compound	system	functional	remark	ratio of the proton's diffusivity to the deuteron's (at 100 °C)	ratio of the proton's diffusivity to the deuteron's (at 200 °C)	ratio of the proton's diffusivity to the deuteron's (at 300 °C)	ratio of the proton's diffusivity to the deuteron's (at 400 °C)
H_i in a-In-W-O (In:W = 14:1)	model 6 (156 atoms/cell)	r²SCAN + transition-state theory	a learned potential made the glass; not checked against measurements	3.4	2.7	2.2	1.9
H at an interstitial site in a-SnO2	model 1 (156 atoms/cell)	r²SCAN + transition-state theory	a learned potential made the glass; not checked against measurements	2.9	2.1	1.8	1.6